crystal & case & theory & remark & log10 of the uptake selectivity for W(110) over SiOCH (ratio of rates) at 250 °C & log10 of the uptake selectivity for W(110) over SiOCH (ratio of rates) at 350 °C \\
\hline
bare W(110) vs. methylated amorphous SiO₂ standing in for SiOCH, σ(Si-CH₃) = 2.8 nm⁻², σ(OH) = 1.4 nm⁻² & initial uptake of bis(ethylcyclopentadienyl)ruthenium after the inhibitor aniline (100 Pa; a full layer wherever it stays), precursor pressure of 10 Pa & transition-state theory on optB88-vdW//r²SCAN+rVV10 (no better than guessing on published processes) & r2SCAN+rVV10 missed its lab check on sticking probabilities; first steps on ideal surfaces, not a film's selectivity; one patch of a glass that a learned potential made; the slab may have a lower form; this approach missed its lab check on selectivity; uptake on SiOCH is rough; uptake on W(110) may be too high & 14.6 & 11.8 \\